Simulation summary

At the r2SCAN+rVV10 shifted to the HSE06 gap level, AgTeS2O8 (C2/m) shows a refractive index at 589 nm (nearly perpendicular to the bc plane) of 1.90, a refractive index at 589 nm (at 8° from b) of 2.10 and a refractive index at 589 nm (at 7° from c) of 2.16. According to r2SCAN shifted to the HSE06 gap, Pb2(BO3)F (P6_3/m) has a refractive index at 589 nm (across c) of 2.00 and a refractive index at 589 nm (along c) of 2.11. According to r2SCAN+rVV10 shifted to the HSE06 gap, C15H22O2 (C2) has a refractive index at 589 nm (along b) of 1.64, a refractive index at 589 nm (at 42° from a) of 1.66 and a refractive index at 589 nm (at 33° from c) of 1.76. According to r2SCAN shifted to the HSE06 gap, BaCdPuO5 (C2/c) has a refractive index at 589 nm (nearly perpendicular to the ac plane) of 2.09, a refractive index at 589 nm (at 31° from c) of 2.14 and a refractive index at 589 nm (at 58° from a) of 2.40. At the r2SCAN+rVV10 shifted to the HSE06 gap level, P4N4Br8 (P42/n) shows a refractive index at 589 nm (across c) of 1.90 and a refractive index at 589 nm (along c) of 2.01. Measurements on P4N4Br8 (Pnma) find a refractive index of 1.812 (single crystal, greatest principal value). At the r2SCAN+rVV10 shifted to the HSE06 gap level, AgBi2SbS6 (R3) shows a refractive index at 589 nm (across c) of 3.42 and a refractive index at 589 nm (along c) of 3.48. According to r2SCAN+rVV10 shifted to the HSE06 gap, Rb3PrPm2S6 (C2/m) has a refractive index at 589 nm (perpendicular to the ab plane) of 2.18, a refractive index at 589 nm (along a) of 2.31 and a refractive index at 589 nm (along b) of 2.31. At the r2SCAN+rVV10 shifted to the HSE06 gap level, K2TlVTe4 (I-42m) shows a refractive index at 589 nm (across c) of 3.41 and a refractive index at 589 nm (along c) of 5.97. According to r2SCAN+rVV10 shifted to the HSE06 gap, KCaBiBr6 (P-31c) has a refractive index at 589 nm (across c) of 2.00 and a refractive index at 589 nm (along c) of 1.98. According to r2SCAN shifted to the HSE06 gap, LiBaSmS3 (Pnma) has a refractive index at 589 nm (along a) of 2.36, a refractive index at 589 nm (along b) of 2.42 and a refractive index at 589 nm (along c) of 2.33. According to r2SCAN shifted to the HSE06 gap, SrAlO(BO3) (Pccn) has a refractive index at 589 nm (along a) of 1.60, a refractive index at 589 nm (along b) of 1.57 and a refractive index at 589 nm (along c) of 1.61. At the r2SCAN+rVV10 shifted to the HSE06 gap level, InAlP2Se8 (P222) shows a refractive index at 589 nm (along a) of 2.54, a refractive index at 589 nm (along b) of 2.54 and a refractive index at 589 nm (along c) of 2.42. At the r2SCAN+rVV10 shifted to the HSE06 gap level, Ag4TiSe4 (I-42m) shows a refractive index at 589 nm (across c) of 3.20 and a refractive index at 589 nm (along c) of 3.19. According to r2SCAN shifted to the HSE06 gap, In6PoO12 (R-3) has a refractive index at 589 nm (across c) of 2.29 and a refractive index at 589 nm (along c) of 2.23. According to r2SCAN+rVV10 shifted to the HSE06 gap, ZnICl (Cmmm) has a refractive index at 589 nm (along a) of 1.83, a refractive index at 589 nm (along b) of 1.97 and a refractive index at 589 nm (along c) of 2.07. At the r2SCAN shifted to the HSE06 gap level, Rb2GdGaSi4O12 (C2/c) shows a refractive index at 589 nm (at 17° from a) of 1.59, a refractive index at 589 nm (along b) of 1.60 and a refractive index at 589 nm (at 50° from c) of 1.60. According to r2SCAN shifted to the HSE06 gap, anduoite (RuAs2) has a refractive index at 589 nm (along a) of 5.02, a refractive index at 589 nm (along b) of 5.36 and a refractive index at 589 nm (along c) of 4.66. At the r2SCAN+U shifted to the HSE06 gap level, CdV2(P2O7)2 (P-1) shows a refractive index at 589 nm (at 48° from c) of 1.71, a refractive index at 589 nm (at 48° from b) of 1.75 and a refractive index at 589 nm (at 44° from c) of 1.80. At the r2SCAN shifted to the HSE06 gap level, CaCuPuS3 (Cmcm) shows a refractive index at 589 nm (along a) of 3.28, a refractive index at 589 nm (along b) of 2.61 and a refractive index at 589 nm (along c) of 2.81. At the r2SCAN shifted to the HSE06 gap level, K2HfCl2F4 (C2/m) shows a refractive index at 589 nm (at 25° from c) of 1.53, a refractive index at 589 nm (along b) of 1.55 and a refractive index at 589 nm (at 21° from a) of 1.62. According to r2SCAN shifted to the HSE06 gap+SOC, Li2PbThCl8 (P-1) has a refractive index at 589 nm (at 32° from b) of 1.79, a refractive index at 589 nm (at 50° from a) of 1.87 and a refractive index at 589 nm (at 37° from c) of 1.88. At the r2SCAN shifted to the HSE06 gap level, BaIr4In2Sn4 (I-42m) shows a refractive index at 589 nm (across c) of 4.80 and a refractive index at 589 nm (along c) of 5.11. At the r2SCAN+rVV10 shifted to the HSE06 gap level, Sr4AsNTe (Cmcm) shows a refractive index at 589 nm (along a) of 2.94, a refractive index at 589 nm (along b) of 2.82 and a refractive index at 589 nm (along c) of 2.97. According to r2SCAN shifted to the HSE06 gap, KPdHfF7 (Pnna) has a refractive index at 589 nm (along a) of 1.62, a refractive index at 589 nm (along b) of 1.55 and a refractive index at 589 nm (along c) of 1.56. At the r2SCAN+rVV10 shifted to the HSE06 gap level, CsCaSb (P4/nmm) shows a refractive index at 589 nm (across c) of 2.81 and a refractive index at 589 nm (along c) of 2.85. At the r2SCAN shifted to the HSE06 gap level, LiH2PO4 (Pna21) shows a refractive index at 589 nm (along a) of 1.49, a refractive index at 589 nm (along b) of 1.53 and a refractive index at 589 nm (along c) of 1.51. According to r2SCAN shifted to the HSE06 gap, LiGaMo2O8 (P-1) has a refractive index at 589 nm (at 55° from a) of 2.03, a refractive index at 589 nm (at 32° from b) of 2.03 and a refractive index at 589 nm (at 27° from c) of 2.09. According to r2SCAN+U shifted to the HSE06 gap, CsRbMnF5 (Pmmm) has a refractive index at 589 nm (along a) of 1.44, a refractive index at 589 nm (along b) of 1.48 and a refractive index at 589 nm (along c) of 1.48. At the r2SCAN+U shifted to the HSE06 gap level, Ra3Fe3TaSi2O14 (P321) shows a refractive index at 589 nm (across c) of 1.89 and a refractive index at 589 nm (along c) of 1.96. According to r2SCAN+rVV10 shifted to the HSE06 gap, KLiNpSe3 (P2_1/m) has a refractive index at 589 nm (at 30° from a) of 2.24, a refractive index at 589 nm (at 45° from c) of 2.55 and a refractive index at 589 nm (along b) of 2.57. According to r2SCAN+rVV10 shifted to the HSE06 gap, K3GeTe3 (C2/c) has a refractive index at 589 nm (along b) of 2.66, a refractive index at 589 nm (at 17° from c) of 2.89 and a refractive index at 589 nm (at 22° from a) of 3.09. According to r2SCAN+rVV10 shifted to the HSE06 gap, SrTeSe2 (Pm) has a refractive index at 589 nm (at 20° from a) of 2.74, a refractive index at 589 nm (at 18° from c) of 3.41 and a refractive index at 589 nm (along b) of 5.03.